DFT results

CoAuZn2 (P4/mmm)
functional: DFT (PBE)
mean atomic volume: 14 Å3/atom

ordered Ta0.5Nb0.5Se4(110) surface (P422), film thickness 8.3 Å
functional: r2SCAN+D3(BJ)-ATM
remark: doubtful
DOS at the Fermi level: 0.423 states/eV per atom

ZnCdSSe(11-20) surface (P3m1), film thickness 8.2 Å
functional: DFT (PBE)
surface formation energy: 0.2 J/m2

NiSi(010) surface (Pmmn), film thickness 14.6 Å
functional: DFT (r2SCAN)
surface formation energy: 1.8 J/m2

Al2Ga(001) surface (C2/c), film thickness 9.2 Å
functional: DFT (PBEsol)
remark: doubtful
D(E) averaged from about 0.2 eV below to about 0.2 eV above E_F: 0.516 states/eV per atom

SnGe4C (P3m1), Sb substituting for Sn, 1 in 4
functional: DFT (PBEsol)
ΔE_sub: 0.1 eV

AgCu3Ru4 (R-3m)
functional: PET-OMAD-S (machine-learned potential)
ΔH_f: 0.4 eV/atom

ordered Ga0.5Al0.5N (P3m1), neutral Al-on-Ga antisite defect (site 2 of 2), vs. pure elements, 32 atoms/cell
functional: DFT (PBE)
formation energy E_f: -1.9 eV

Tl4HF3, sheet
functional: DFT (PBE)
remark: doubtful
conduction band minimum below the vacuum level: 2.3 eV

TiZrHfN3 (P3m1), C incorporated on the N sublattice (next to 3 Hf and 3 Ti), 1/12 substitution
functional: SevenNet-0 (machine-learned potential)
ΔE_sub: 1.5 eV

zeta-Nb4C3
functional: PET-OMAD-S (machine-learned potential)
mean atomic volume: 12 Å3/atom

Sc3Y2N5(110) surface (I4/mmm), film thickness 4.7 Å
functional: DFT (r2SCAN)
remark: doubtful: it includes the strain energy of another functional's geometry
surface formation energy: 1.1 J/m2